Simulation summary

Within r2SCAN+rVV10, tricarbonyl(trimethylenemethane)ruthenium adsorbed on a full inhibitor layer of butanethiol (bound by BuSH + OH* → C4H9S* + H2O; 5.8 per nm²) on hydroxylated (0001) face of hexagonal La₂O₃ at an areal OH density of 10.0 nm⁻² (A = 1.20 nm² per cell) (remark: not checked against measurements; the slab has a lower form; the surface has many forms, and lower ones may exist) is found to have an adsorption energy of the intact molecule, negative when bound of -0.37 eV.

Within r2SCAN+rVV10, MoCl5 adsorbed on a full inhibitor layer of (dimethylamino)trimethylsilane (bound by SiMe3(NMe2) + H* → SiC3H9* + C2H7N; 3.4 per nm²), less one molecule per cell, on (2×1)-reconstructed Si(100) with each dimer capped by one OH and one H (OH groups all on the same side of the row) (A = 1.18 nm² per cell) (remark: not checked against measurements; an electron may have moved between the precursor and the surface) is found to have an adsorption energy of the intact molecule, negative when bound of -1.16 eV.

Within ωB97M-V//r2SCAN+rVV10, HfCl4 adsorbed on a full inhibitor layer of butyl(dimethylamino)dimethylsilane (bound by SiMe2(nBu)(NMe2) + H* → SiC6H15* + C2H7N; 2.5 per nm²), less one molecule per cell, on OH-terminated amorphous HfO₂ (6.7 OH nm⁻²) (A = 1.19 nm² per cell) (remark: not checked against measurements; includes a rearrangement of the surface; one patch of a glass that a learned potential made) is found to have an adsorption energy of the intact molecule, negative when bound of -1.80 eV.

H2 adsorbed on Cu2O(100) with 5.6 bridging OH per nm² (a model of copper's native oxide), carrying the product of O-H* + CoCp2 → O-Co(C5H5)* + CpH (A = 1.43 nm² per cell) was studied in optB88-vdW//r2SCAN+rVV10 (remark: not checked against measurements; a bond of the adsorbed molecule is much longer than in the gas; the precursor's own reaction is doubtful), where its adsorption energy of the intact molecule, negative when bound equals -0.25 eV.

Dicarbonyl(cyclopentadienyl)cobalt adsorbed on a full inhibitor layer of acetylacetone (enol) (bound by Hacac → C5H7O2* + ½ H2; 2.7 per nm²), less one molecule per cell, on bare Co(0001) (1.47 nm² cell) was studied in optB88-vdW//r2SCAN+rVV10 (remark: not checked against measurements), where its adsorption energy of the intact molecule, negative when bound equals -2.10 eV.

Within rev-vdW-DF2//r2SCAN+rVV10, triethylaluminium adsorbed on a full inhibitor layer of butanethiol (bound by BuSH → C4H9S* + ½ H2; 6.1 per nm²) on bare W(110) (1.48 nm² cell) (remark: not checked against measurements) is found to have an adsorption energy of the intact molecule, negative when bound of -0.47 eV.

Within rev-vdW-DF2//r2SCAN+rVV10, tricarbonyl(trimethylenemethane)ruthenium adsorbed on a full inhibitor layer of imidazole (bound by imidazole → C3H3N2* + ½ H2; 3.9 per nm²), less one molecule per cell, on clean (100) surface of TiN (A = 1.78 nm² per cell) (remark: not checked against measurements) is found to have an adsorption energy of the intact molecule, negative when bound of -1.03 eV.

Bis(ethylcyclopentadienyl)ruthenium adsorbed on a full inhibitor layer of p-toluidine (bound by toluidine → C7H8N* + ½ H2; 1.9 per nm²) on pristine Ru(0001) (A = 1.57 nm² per cell) was studied in r2SCAN+rVV10 (remark: not checked against measurements), where its adsorption energy of the intact molecule, negative when bound equals -0.88 eV.